Formula, Method, Remark, Adsorption energy from the free atom (negative if bound) [eV]
single Cu adatom on one layer of pseudomorphic Mo on W(110), RPBE, the same calculation in r2SCAN+rVV10 missed its lab check on metal adatoms; the added element's arrangement is assumed, -2.902
single Mo adatom on Ru(0001) with Co in a quarter of its top layer, r2SCAN+rVV10, this method missed its lab check on metal adatoms; the added element's arrangement is assumed, -5.080
a single Au adatom on Mo(110), RPBE, the same calculation in r2SCAN+rVV10 missed its lab check on metal adatoms, -3.146
"Ir/Cu(111) (single adatom, 1.5% biaxial compression)", r2SCAN+rVV10, this method missed its lab check on metal adatoms, -4.178
a single Ag adatom on bare GaN(10-10), PBEsol, the same calculation in r2SCAN+rVV10 missed its lab check on metal adatoms, -1.547
Ag monomer on Ta(110), r2SCAN+rVV10, this method missed its lab check on metal adatoms, -3.476
a single Rh adatom on Rh(100), r2SCAN+rVV10, this method missed its lab check on metal adatoms; the program warned about an electronic state, -4.967
Ir monomer on Co(10-10), RPBE, the same calculation in r2SCAN+rVV10 missed its lab check on metal adatoms, -5.438